Simulation summary

## V4CuLi3O12 (space group #5)
HSE06 hybrid DFT results
theoretical direct band gap: 2.08 eV

## Ti2Pb4Sb2O13 (space group #1)
r2SCAN+rVV10 results
modulus of rigidity: 78 GPa
modulus of elasticity: 196 GPa